Computed values

Crystal, Space group, Functional, Result
sodium iron molybdenum oxide (NaFe2Mo3O12), P-1, r²SCAN+SOC, anisotropy constant K 0.54 MJ/m³; magneto-crystalline anisotropy energy E_MCA 0.44 meV per magnetic atom
calcium tantalum tungsten nitride (Ca2TaWN5), Cmc2_1, r2SCAN meta-GGA, per-atom electron population of the occupied Ta(5d) states 2.8; normalized first moment of the occupied Ta 5d projected density of states about the VBM -3.10 eV; per-atom electron population of the occupied W(5d) states 3.5; normalized first moment of the occupied W 5d projected density of states about the VBM -4.36 eV; per-atom electron population of the occupied N(2p) states 4.3; normalized first moment of the occupied N 2p projected density of states about the VBM -2.51 eV
La4Ag, I4/mmm, r2SCAN meta-GGA, C11 59.3 GPa; C12 14.0 GPa; C13 25.0 GPa; C33 54.4 GPa; C44 26.9 GPa; C66 15.2 GPa
potassium lanthanum titanium oxide (KLaTiO4), P4/nmm, r2SCAN meta-GGA, dE_g/dP 19.3 meV/GPa; calculated bandgap volume deformation potential α_V -1.95 eV; calculated volume deformation potential of the minimum direct band gap -2.12 eV; bulk modulus B 101 GPa
intermetallic Pd4Sn3, I4/mmm, r2SCAN meta-GGA, calculated band gap 0.00 eV
palladium germanide (Pd3Ge), Immm, r2SCAN meta-GGA, Pd 4d PDOS at E_F (states/eV/Pd atom) 0.33; Ge 4s PDOS at E_F (states/eV/Ge atom) 0.11; Ge 4p PDOS at E_F (states/eV/Ge atom) 0.38
C6H4CdN2O4S3, P2_12_12_1, r²SCAN+rVV10, per-atom electron population of the occupied Cd(4d) states 10; normalized first moment of the occupied Cd 4d projected density of states about the VBM -6.44 eV; per-atom electron population of the occupied C(2p) states 2.3; normalized first moment of the occupied C 2p projected density of states about the VBM -5.41 eV; per-atom electron population of the occupied O(2p) states 4.7; normalized first moment of the occupied O 2p projected density of states about the VBM -3.34 eV
lanthanum scandium arsenide (La3ScAs5), P6_3/mcm, r2SCAN meta-GGA, Sc–As nearest-neighbor distance 2.74 Å; NN As–As separation 3.03 Å; La–As nearest-neighbor distance 3.04 Å
intermetallic PdPtAgAu, R3m, r2SCAN meta-GGA, bulk modulus K 174 GPa
ScSiTe3, P-31m, r²SCAN+rVV10, "m_h (∥ ab) 0.32 m0; m*_h,∥c 3.1 m0"
C6H12Ga4O18P6, P-1, r²SCAN+rVV10, effective mass of holes in a direction inclined at 20° to [111] 5.9 m0; effective mass of holes in a direction inclined at 6° to [01−1] 9.2 m0; m* of holes at 30° from the a-axis 20 m0
C10H14N2O6S2, P2_1/c, r²SCAN+SOC, energy separation of the spin-split valence bands 0.00 meV; VB spin-splitting coefficient α 0.00 eV Å; spin splitting Δ_CB 0.00 meV; SOC-induced spin-splitting parameter α (conduction band) 0.00 eV Å